| formula | space group | case | functional | remark | result |
|---|---|---|---|---|---|
| SnSi4 | I-4m2 | - | HSE06 | - | lowest optical phonon at the zone centre (negative if imaginary) 65.45 cm⁻¹ |
| Zn7CdS8 | P3m1 | - | r²SCAN | - | lowest optical phonon at the zone centre (negative if imaginary) 29.03 cm⁻¹; mean lattice thermal conductivity at 300 K 13.80 W/(m K); lattice thermal conductivity across the c axis at 300 K 15.78 W/(m K); mean lattice thermal conductivity at 300 K with a single isotope of each element 14.82 W/(m K) |
| LaYO3 | P21/m | on the lattice of LaScO3 | HSE06 | - | computed smallest direct gap 4.812 eV |
| CuPt | Pm-3m | - | PBEsol | - | computed band gap 0.00 eV |
| TiZrS2Se2 | P-3m1 | at 6 GPa | SG4 | - | computed band gap 0.00 eV |
| AuCu4Lu | F-43m | - | PBEsol | - | energy of formation -0.35 eV per atom |
| Mo3Cr | Immm | +1% biaxial strain in the (001) plane | r²SCAN | - | volume 14.8 Å³ per atom |
| Ta4CuIrAl4 | Amm2 | - | PET-OMat-S (machine-learned potential) | - | volume 15.9 Å³ per atom |
| GaVO4 | I-4 | - | BLYP | - | energy of formation -2.28 eV per atom |
| Al3Ni5 | Cmmm | -1% biaxial strain parallel to (100) | r2SCAN+rVV10 | - | computed band gap 0.00 eV |
| BiLi2RbBr6 | R-3 | - | SCAN+rVV10 | - | volume 33.9 Å³ per atom |
| SnFe5 | P-3m1 | - | PBEsol | without LO-TO splitting | top optical phonon 302 cm⁻¹ |
| TaV3Rh4 | I4/mmm | - | PBEsol | - | density of states within about 0.4 eV of the Fermi level 1.040 states/eV per atom; shear modulus (Hill average) 102.5 GPa; Young's modulus (Hill average) 271.3 GPa; highest zone-centre vibration of the computed cell 268.0 cm⁻¹; energy of mixing from VRh and TaRh in the P4/mmm structure 13.92 meV/atom; Poisson's ratio (Hill average) 0.324 |
| AlInZn | P4/nmm | - | r²SCAN | - | density of states within about 0.2 eV of the Fermi level 0.342 states/eV per atom; shear modulus (Hill average) 18.62 GPa; Young's modulus (Hill average) 50.80 GPa; elastic constant C11 87.34 GPa; elastic constant C12 37.53 GPa; elastic constant C13 54.75 GPa |
| AlLiRb2F6 | P-3m1 | (11-20) in-plane biaxial strain of -3%, no out-of-plane cell relaxation | PBEsol | without LO-TO splitting | top optical phonon 730 cm⁻¹ |
| Al2RuTi | F-43m | - | r²SCAN | without LO-TO splitting | top optical phonon 386 cm⁻¹ |
| Cd3PbSSe3 | Pmm2 | - | PBEsol | - | hole mass (harmonic mean over directions) 0.830 m_e |
| ScZrRuRh | F-43m | - | MACE-MPA-0 (machine-learned potential) | without LO-TO splitting | top optical phonon 233 cm⁻¹ |
| CuAg2Mg | I4/mmm | -2.4% biaxial strain parallel to (110) | r²SCAN | - | volume 15.6 Å³ per atom |
| Mg3BN3 (magnesium boron nitride) | P63/m | at 9 gigapascals | r²SCAN | - | computed smallest direct gap 3.373 eV |
| Ga3InN4 | Amm2 | - | PET-OMAD-S+D3(BJ) (machine-learned potential) | - | volume 12.2 Å³ per atom |
| Au4K4Se2TeS | Imm2 | - | HSE06 | without LO-TO splitting | top optical phonon 326 cm⁻¹ |
| PtSrAs | Fdd2 | - | optB88-vdW | - | density of states within about 0.4 eV of the Fermi level 0.419 states/eV per atom |
| NbPbO3 | Pm-3m | - | AM05 | - | volume 13.2 Å³ per atom |